r2SCAN with semicore states run on amorphous InGaZnO4 of low density (4.75 g/cm³), In atom (bonded to 5 O at 2.12 to 2.31 Å), defect-free, quenched sample 4 (remark: such values missed their lab check, which had only other elements; a learned potential made the glass) finished: quadrupole coupling C_Q of ¹¹⁵In = -198 MHz